Computed values

crystal, symmetry, method, top edge of the filled d states [eV]
MgCuSn, F-43m, r²SCAN, -2.80